Al(dmap)I2 adsorbed on Al/Ni-terminated NiAl(110), dmap: 1-dimethylamino-2-propoxide by rev-vdW-DF2 (remark: a bond is so stretched that an adsorbate may be little more than its pieces; some starts fell apart, so it may be short-lived) => shortest adsorbate-to-substrate Al–Ni bond distance 2.35 Å, minimum Al-Al bond length between adsorbate and surface 2.79 Å, shortest adsorbate-to-substrate O–Al bond distance 1.98 Å, shortest adsorbate-to-substrate N–Al bond distance 2.32 Å, shortest adsorbate-to-substrate I–Ni bond distance 2.66 Å, shortest adsorbate-to-substrate I–Al bond distance 2.90 Å